Calculated properties

Q: What does G0W0@ωB97X-D3(BJ)//ωB97X-D3(BJ) give for gaseous W(CO)4(py) (name: tetracarbonyl(pyridine)tungsten) (remark: not checked against measurements)?
A: The electron binding energy of occupied level 25, numbered downward from the highest with degenerate levels taken together is 26.5 eV, the electron binding energy of occupied level 26, numbered downward from the highest with degenerate levels taken together is 30.4 eV, the electron binding energy of occupied level 27, numbered downward from the highest with degenerate levels taken together is 32.7 eV and the electron binding energy of occupied level 28, numbered downward from the highest with degenerate levels taken together is 33.7 eV.

Q: What does RPBE on r2SCAN+rVV10 geometries give for the ZrN/o-ZrO2/ZrN stack in short circuit ((001)-oriented Pca2_1 film, Zr-terminated (111) electrodes) (tFE = 8 cation layers, B1-ZrN strained to the FE lattice, abrupt monodomain model, P vs. cubic fluorite) (remark: not checked against measurements; the electrode is strained by up to 6.2%; a band edge is near the Fermi level in r2SCAN+rVV10, so carriers may spill into the film)?
A: The Ez in the film (+z along the out-of-plane polarization) is -3.1 MV/cm.

Q: What does r2SCAN + one-dimensional multiphonon theory with HSE06 coupling give for an Os atom occupying a Ti lattice site in rutile (TiO2) (total spin moment of 3 μB in the +1 charge state and 2 μB in the 0 charge state) (remark: depends on the cell's size; from an extrapolated curve; other routes probably dominate; such values missed their lab check badly, and real capture can be far faster)?
A: The direct multiphonon electron capture cross-section at 300 K, charge state +1 is 3.9e-15 cm².

Task: estimate the HISS result for substitutional Cl at the O site in a-InGaZnO with In:Ga:Zn = 5:1:3 (averaged over sites) (remark: a learned potential made the glass; not checked against measurements; a lower hop is often missed; one hop doesn't show how mobile it is).
Answer: minimum single-hop activation energy for Cl migration, q = +1 1.26 eV